We ran DFT-r2SCAN on GaRhCaGe2 (I-4m2) and found that its reflectance (450 nm) is 50 %, its reflectance (550 nm) is 49 %, its reflectance (633 nm) is 50 % and its reflectance (650 nm) is 51 %.
We ran DFT-r2SCAN on Ta2LaBa3O9 (P-3m1) and found that its reflectance (450 nm) is 10 %, its reflectance (550 nm) is 7 %, its reflectance (633 nm) is 4 % and its reflectance (650 nm) is 4 %.
When Ag5AsO4F2 (Amm2) is calculated with DFT-r2SCAN, the density is 6.85 g/cm³.
We ran DFT-r2SCAN on recoil-free γ-ray resonance absorption by iridium-193 in Pt2IrCa8 (Cm) and found that its isomer shift against Ir metal (Ir) is 2.30 mm/s.
When GaMg14Si (Amm2) is calculated with DFT-r2SCAN, the states at the Fermi level is 0.37 per eV per atom.
When TiMn2Li3Se6 (C2/m) is calculated with DFT-r2SCAN, the net magnetic moment is 0.75 μB per atom.
When BiZn2CaSb (P3m1) is calculated with r2SCAN+rVV10, the field gradient Vzz (Ca) is 0.12 ×10²¹ V/m², the field gradient's asymmetry (Ca) is 0.00, the quadrupole coupling size (Ca) is 0.121 MHz, the highest NQR line (Ca) is 0.026 MHz, the field gradient Vzz (Bi) is -2.28 ×10²¹ V/m² and the field gradient's asymmetry (Bi) is 0.00.
We ran DFT-r2SCAN on HfPu2NiS5 (Cmc21) and found that its nearest neighbours (Ni–S) is 2.19 Å, its nearest neighbours (Hf–S) is 2.47 Å and its nearest neighbours (Pu–S) is 2.76 Å.